## amorphous SiN:H containing 20 at.% hydrogen (modeled as Si44N62H26), reaction Si-N + HF → Si-F + H-N of one molecule with one Si-N bond, bond selected as typical, Si–N distance 1.8 Å, first shell of 4 N for the attacked Si and 3 Si for the leaving N, Si–N–Si angles involving the bond 113°, 140°
r²SCAN+rVV10 results
remark: not checked against measurements; the glass is a bond-switching model
pre-reactive complex energy relative to the separated reactants (free molecule and empty glass): -0.28 eV

## entrance-channel complex of the protolysis MoF6(g) + HN(CH3)2(g) → Mo(N(CH3)2)F5(g) + HF(g), S = 0
ωB97X-D3(BJ) results
separation of the hydrogen and fluorine atoms between which the reaction forms a bond: 2.21 angstrom
H-F Mayer bond order (bond formed by the reaction): 0.00

## the reaction CH2NH* → CH2N* + H* on Mo(111)
optB88-vdW//rev-vdW-DF2 results
remark: not checked against measurements
reaction energy E_rxn, non-interacting separate adsorbates: -0.32 eV

## reaction Ni(Me-amd)* + H* → Ni* + HMe-amd* on Ni(111), HMe-amd: N,N'-dimethylacetamidine, Me-amd: N,N'-dimethylacetamidinate
optB88-vdW//rev-vdW-DF2 results
remark: this method puts whole depositions too far uphill
reaction energy E_rxn, non-interacting separate adsorbates: 0.50 eV